Simulation summary

| Compound | Case | Functional | Remark | As 3d5/2 CLS relative to the substrate component [eV] |
|---|---|---|---|---|
| bare InAs(110) | surface As atom (bonded to 3 In, and to W of the adsorbate; 0.4 Å below the adsorbate-free surface's top heavy atom) beside the adsorbed product of the step WF6 → WF5* + F*, coverage 0.64 per nm² | HSE06 ΔSCF on r2SCAN+rVV10 geometries | its lab check passed, but had no case like this; the product may have lower forms; less sure, as electrons probably drifted into a level that the hole pulls down | 0.38 |
| clean In0.5Ga0.5As(110) | surface As atom (bonded to 2 Ga and In, and to O of the adsorbate; 0.6 Å below the adsorbate-free surface's top heavy atom) beside intact adsorbed O3, adsorbed at a surface density of 0.69 × 10¹⁴ per cm² | HSE06 ΔSCF on r2SCAN+rVV10 geometries | its lab check passed, but had no case like this; the alloy is an ordered stand-in; at best metastable, as a reacted form is lower | 1.28 |